Simulation summary

TM run on (100)-oriented orthorhombic V₄WRu surface (space group Cmmm), 4.2 Å thick (remark: doubtful: it includes the strain energy of another functional's geometry) finished: surface energy σ = 3.4 J/m^2
PBEsol run on trigonal Y₃IrNi₂Al₃ (space group P31m), neutral Ni antisite on the Y site (NiY), supercell size: 27 atoms, reference: pure elements finished: defect formation enthalpy ΔH_f = 2.2 eV
LDA run on orthorhombic TaCoSi (space group Pnma), Hf-on-Ta substitution (HfTa), 1 out of 8 finished: electronic density of states near the Fermi level (within about 0.4 eV) = 0.508 states/eV per atom
HSE12s run on FeGa5 (space group I4/mcm), In substituting for Ga (2-fold site), 1 in 20 finished: electronic density of states near the Fermi level (within about 0.4 eV) = 0.279 states/eV per atom